Calculated properties

B2GP-PLYP-D3(BJ)//ωB97X-D3(BJ) gives the gas-phase dissociative electron attachment e⁻ + FeCpH → FeCp + H⁻ (remark: not checked against measurements; a ground state's spin is unsure) a thermodynamic threshold energy at 0 K of 2.54 eV. r2SCAN+rVV10 predicts that the reaction O-H* + Ru(C6H6)(chd) → O-Ru(chd)(C6H6·H)* (Ru(C6H6)(chd) = (benzene)(1,3-cyclohexadiene)ruthenium) on native oxide of tungsten, modeled as amorphous WO$_{3}$ with 4.1 OH per nm² (cell footprint 1.46 nm²) (remark: one patch of a glass that a learned potential made) has a newly formed H-C bond length in the product of 1.09 Å and a newly formed Ru-O bond length in the product of 2.17 Å.